Computed values

Compound & Space group & System & Method & Remark & Result \\
\hline
TiSiGe2 & P-4m2 & 2 + 2 superlattice & r²SCAN & - & density of states within about 0.4 eV of the Fermi energy 0.293 states/eV per atom \\
Nb2CO & R-3m & - & GGA-PBE & - & density of states within about 0.4 eV of the Fermi energy 0.339 states/eV per atom \\
Y2MnNiO6 & P-3m1 & 2 + 2 superlattice & DFT-LDA & doubtful: the k-mesh, or the interpolation on it, may be too coarse & density of states within about 0.4 eV of the Fermi energy 0.288 states/eV per atom; spin polarization around the Fermi energy 11.10 % \\
ordered Sn0.5Ge0.5 & R-3m & - & GGA-PBEsol & - & density of states within about 0.4 eV of the Fermi energy 0.190 states/eV per atom \\
MoWSi2C4 & P3m1 & 1 + 1 superlattice & GGA-PBEsol & - & density of states within about 0.4 eV of the Fermi energy 0.418 states/eV per atom \\
MoGeSi & Cmcm & - & GGA-PBEsol & - & density of states within about 0.4 eV of the Fermi energy 0.163 states/eV per atom \\
Ir4Pd3Au3 & Pmmn & 2 + 2 superlattice & GGA-PBE & - & density of states within about 0.4 eV of the Fermi energy 1.241 states/eV per atom \\
V4C2AsP & P-3m1 & 2 + 2 superlattice & WC & - & density of states within about 0.4 eV of the Fermi energy 0.534 states/eV per atom \\
TiCrN2 & P4/nmm & 2 + 2 superlattice & GGA-PBE & not the ground state & density of states within about 0.4 eV of the Fermi energy 0.460 states/eV per atom; spin polarization around the Fermi energy 10.36 %; maximum site-projected spin moment 2.365 μ_B \\
CoNiSi2Ge2 & P4mm & 1 + 1 superlattice & GGA-PBEsol & - & density of states within about 0.4 eV of the Fermi energy 0.260 states/eV per atom \\
Co4NiPtCu2 & P2/m & 1 + 1 superlattice & DFT-LDA & - & density of states within about 0.4 eV of the Fermi energy 1.250 states/eV per atom; spin polarization around the Fermi energy -62.60 %; maximum site-projected spin moment 1.672 μ_B \\
copper (Cu) & - & - & GGA-PBE & - & density of states within about 0.4 eV of the Fermi energy 0.305 states/eV per atom \\
Zr2MoWN4 & P-6m2 & 2 + 2 superlattice & GGA-PBEsol & - & density of states within about 0.4 eV of the Fermi energy 0.423 states/eV per atom \\
TiNbRu4Al2 & P4/mmm & 1 + 1 superlattice & PW91 & doubtful: the average over energy may be far from the value at the Fermi level itself, and can even change the other way & density of states within about 0.4 eV of the Fermi energy 0.388 states/eV per atom \\
Pd3CoSe2Te2 & P3m1 & - & r²SCAN & - & density of states within about 0.4 eV of the Fermi energy 0.619 states/eV per atom \\
cesium hexabromotungstate(IV) (Cs2WBr6) & Fm-3m & - & GGA-PBEsol & doubtful & density of states within about 0.4 eV of the Fermi energy 0.765 states/eV per atom \\